{"formula": "monoclinic HfO2", "sg": "P21/c, #14", "case": "Ca–C defect pair (Ca_Hf–C_O), charge -1, spin 1/2, on the O site with 3 Hf at a mean 2.08 Å, about C1 symmetry, nucleus: O with 3 Hf at 2.05 to 2.09 Å, 2.76 Å from the atom with the most spin", "xc": "hybrid DFT (HSE06)", "principal ¹⁷O hyperfine value (smallest in size) [MHz]": -7.86, "principal ¹⁷O hyperfine value (middle in size) [MHz]": -7.95, "principal ¹⁷O hyperfine value (largest in size) [MHz]": -21.7, "core-polarization part of the isotropic ¹⁷O hyperfine coupling [MHz]": 3.56}
{"formula": "α-Al2O3", "case": "Cu–C defect pair (Cu_i–C_O), charge +1, spin 1, about C1 symmetry, nucleus: Cu with 1 C at 1.89 Å, 5 O at 1.98 to 2.11 Å and 2 Al at 2.21 to 2.27 Å, part of the defect, 1.89 Å from the atom with the most spin", "xc": "PBEsol on HSE06 geometries", "remark": "transition-metal guests' couplings missed their lab check; the orbital term is left out, and may be large", "axial ⁶³Cu hyperfine coupling b (A∥ = a + 2b) [MHz]": 89.2}
{"formula": "Zr4Al3", "sg": "P6/mmm, #191", "case": "reconfigured defect derived from N substituting for Zr, started at the Zr 2e position", "xc": "DFT (r2SCAN)", "remark": "a host atom left its site as it relaxed; it's magnetic in only some functionals", "relaxation volume (189-site supercell) [Å³]": -5.5, "distance from the defect atom to the nearest Zr atom [Å]": 2.01, "distance from the N defect atom to the center of the site where it began [Å]": 1.54, "Bader charge of the N defect atom [e]": -1.76}
{"formula": "borosilicate glass with four B to 15 Si (modelled as Si30B8O72)", "case": "reaction B-O + HCl → B-Cl + H-O of one molecule with one B-O bond, at one 1.36 Å bond picked as typical, with the attacked B bonded to 3 O, and the leaving O to 1 B and 1 Si at an angle of 149° to the bond", "xc": "transition-state theory on r2SCAN+rVV10", "remark": "not checked against measurements; the glass is a bond-switching model; the attacked bond doesn't fully break; no tunnelling or back reaction", "log10 of the prefactor in s⁻¹ (including the zero-point term, 900 °C)": 12.1}
{"formula": "individual Ga atom on an uncovered GaAs(110) substrate", "xc": "DFT (PBEsol)", "remark": "the same calculation in r2SCAN+rVV10 missed its lab check on barriers", "hopping diffusion barrier in the easiest direction [eV]": 0.234, "hopping diffusion barrier in the second easiest direction [eV]": 0.532}
{"formula": "AlN", "sg": "P63mc, #186", "case": "Mg interstitial at a threading edge dislocation, Burgers vector 1/3⟨11-20⟩, line along [0001], glide plane (1-100), core structure: 4 ring, one defect per 10.0 Å of line", "xc": "DFT (r2SCAN)", "remark": "this method missed its lab check in Si; the clean core has a lower form, which was corrected for; the core shifts or is rebuilt, so it depends on the defects' spacing", "binding energy to the dislocation (positive if they attract, Fermi level at mid-gap, charge 0 at the core and +2 in the bulk) [eV]": 5.09, "binding energy to the dislocation (positive if they attract, charge +2) [eV]": 3.36, "binding energy to the dislocation (positive if they attract, charge +1) [eV]": 6.34, "binding energy to the dislocation (positive if they attract, charge 0) [eV]": 8.45, "binding energy to the dislocation (positive if they attract, charge -1) [eV]": 10.60}
{"formula": "the aqueous oxidation of the Si-Si bond of Si(OH)3-SiH2OH (a cluster model of silicon) by H2O2", "case": "3 further explicit waters, etchant at 1 mol/L, multistep oxidation", "xc": "ωB97M-V/SMD//B3LYP-D4", "remark": "this method missed its lab check", "Gibbs energy of the reactant complex relative to the separated reactants (25 °C) [kJ/mol]": 14.6, "Gibbs energy of the first transition state relative to the separated reactants (Si-O forms and 2 H transfers, 25 °C) [kJ/mol]": 76.1, "Gibbs energy of the first intermediate relative to the separated reactants (adduct, 25 °C) [kJ/mol]": 68.1, "Gibbs energy of the second intermediate relative to the separated reactants (adduct, 25 °C) [kJ/mol]": 50.7, "Gibbs energy of the third transition state relative to the separated reactants (Si-O forms, Si-Si breaks, O-O breaks and 2 H transfers, 25 °C) [kJ/mol]": 96.5, "Gibbs energy of the product complex relative to the separated reactants (25 °C) [kJ/mol]": -574.1}
{"formula": "V_O near the interface of orthorhombic Hf0.5Zr0.5O2 with its (100) face on amorphous SiO2", "case": "1.8 Å into the orthorhombic Hf0.5Zr0.5O2 from interface 1, total charge +2, reaction: H in the O vacancy + H on a nearby anion → the vacancy + H2", "xc": "HSE06 + transition-state theory with a kT/h prefactor", "remark": "one path at one site in one model; may include a change elsewhere in the stack; the reactants have a lower arrangement; not checked against measurements", "log10 of the zero-point-corrected forward rate per second (at 125 °C)": 10.0, "log10 of the zero-point-corrected forward rate per second (at 400 °C)": 11.4}
{"formula": "V2N", "sg": "P-31m, #162", "case": "Ti substituting for vanadium (Ti_V), rich limits from the elemental reference phases or the onset of spontaneous vacancy formation, neglecting secondary compound phases", "xc": "DFT (r2SCAN)", "remark": "not checked against measurements", "solution energy (V-rich, Ti from bulk Ti) [eV]": -0.58, "solution energy (N-rich, Ti from bulk Ti) [eV]": -2.22}
{"formula": "wurtzite GaN", "case": "Mn–Ge defect pair (Mn_Ga–Ge_Ga), energetically preferred configuration in each charge state", "xc": "hybrid DFT (HSE06)", "remark": "the pair may not be bound; not checked against measurements", "transition level above the valence band top at a hydrostatic volume change of -1.5% (+2/+1) [eV]": 0.483, "transition level above the valence band top at a hydrostatic volume change of +1.5% (+2/+1) [eV]": 0.450, "transition level above the valence band top at +2% biaxial strain in the (001) plane (+2/+1) [eV]": 0.308, "transition level above the valence band top at -1% strain under uniaxial stress along [100] in the most favourable orientation (+2/+1) [eV]": 0.456, "transition level above the valence band top at +1% strain under uniaxial stress along [100] in the most favourable orientation (+2/+1) [eV]": 0.454}
{"formula": "ordered Hf0.5Zr0.5O2", "sg": "Pc, #7", "case": "H–W defect pair (H_i–W_Hf), total magnetic moment 2 μB for q = +1 and 1 μB for q = 0, metastable configuration at q = 0", "xc": "DFT (r2SCAN)", "remark": "from an extrapolated curve; such barriers missed their lab check, and real ones can be far lower", "classical capture barrier from the configuration-coordinate curves (electron capture at charge +1) [eV]": 0.06, "Marcus capture barrier (electron capture at charge +1) [eV]": 0.08}
{"formula": "ferroelectric LiTaO3", "sg": "R3c, #161", "case": "Ca substituting for Li (Ca_Li), μi = μi(pure element) for every species", "xc": "hybrid DFT (HSE06)", "remark": "a lower state may be missing; not checked against measurements", "formation energy with Fermi level in mid gap [eV]": -2.13, "most stable charge with Fermi level in mid gap [e]": 1, "formation energy with Fermi level at valence band top (charge +1) [eV]": -4.84}
{"formula": "4H-SiC", "sg": "P63mc", "case": "Cl on C's site next to Ga on Si's site, 4H polytype, charge -2, C1 symmetry, atom: the defect's Cl, with 3 Si and 1 Ga as neighbours", "xc": "HSE06 at r2SCAN's lattice", "single-atom (Einstein) wavenumber (stiffest axis, with all other atoms held) [cm-1]": 329}
{"formula": "SiH3N(CH3)2* dissociation to N(CH3)2* and SiH3* on the Si-terminated TaSi2(10-12) surface at a precoverage of 6.5 I nm⁻²", "case": "A = 1.53 nm²", "xc": "rev-vdW-DF2", "remark": "this method missed its lab check on clean surfaces' barriers; the surface itself rearranges; the layer rearranges into a higher form than its reference, and a lower one may exist; the search may have missed a lower arrangement of the layer", "energy of the transition state relative to the gas-phase reactant [eV]": 2.42}
{"formula": "hydroxylated α-cristobalite SiO2(101) (single silanols, 4.9 OH/nm²)", "case": "band of the rock of CH3 bonded to Si (the highest in wavenumber of 3 such; 3 modes per cell) at the reacting site before the step O-SiMe3* + ZrCp(NMe2)3 → O-Zr(C5H5)(NMe2)2* + SiMe3(NMe2) (earlier: SiMe3(NMe2) binds at O-H and loses NMe2 as HNMe2), simulation cell of 1.6 nm²", "xc": "DFT (PBEsol)", "remark": "not checked against measurements; rough, from few k-points", "infrared intensity (per cell, summed over both in-plane directions) [km/mol]": 380}
{"formula": "Ta in place of one Al atom 2.1 Å below the Al/Ru-terminated RuAl(110) surface", "xc": "rev-vdW-DF2", "height of Ta above the clean surface's top atoms [Å]": -2.05, "displacement of Ta from the lattice site [Å]": 0.07, "distance from Ta to the nearest Ru [Å]": 2.61, "distance from Ta to the nearest Al [Å]": 2.99, "Bader charge of Ta [e]": 1.25, "largest displacement of a host atom [Å]": 0.09}